A neutral Al vacancy in fluorite-type PtAl2 (Fm-3m) (24-atom cell) was studied in r2SCAN meta-GGA, where its electronic density of states near the Fermi level (within about 0.4 eV) equals 0.400 states/eV per atom.
Within DFT (PBEsol), a neutral silicon vacancy (site 8 of 9) in Si3C (P3m1, No. 156) (36-atom cell, C-rich growth conditions) (remark: doubtful: it includes the strain energy of another functional's geometry) is found to have a formation energy of 0.12 eV.
the NbCuO3(100) surface (C2/m, No. 12) (7.6 Å slab) was studied in AM05, where its electron affinity χ equals 4.26 eV.
KYF4 (R-3m) was studied in HSE06@PBE, where its computed minimum direct energy gap equals 9.449 eV.